Simulation summary

A neutral Cd-on-Mg antisite defect (CdMg) (site 1 of 2) in Zn3CdMg2O6 (space group Cm) (relative to the pure elements, supercell of 24 atoms) was studied in DFT (r2SCAN) (remark: doubtful: it includes the strain energy of another functional's geometry), where its defect formation enthalpy ΔH_f equals 3.52 eV.
Within PET-OMAD-S (machine-learned potential), a neutral Re-on-Mo antisite in MoRe (space group R-3m) (32-atom cell, Mo-rich) is found to have a defect formation enthalpy ΔH_f of -0.80 eV.
A neutral As-site vacancy (VAs) in a sheet of GeAsSe (relative to the pure elements, supercell of 24 atoms) was studied in SevenNet-l3i5+D3(BJ) (machine-learned potential), where its defect formation enthalpy ΔH_f equals 0.74 eV.
Within rev-vdW-DF2, a neutral Si-site vacancy (VSi) (next to 2 Ge and 2 Si) in Ge3Si5 (space group Amm2) (32-atom supercell, Ge-rich conditions) (remark: doubtful: it includes the strain energy of another functional's geometry) is found to have a defect formation enthalpy ΔH_f of 2.86 eV.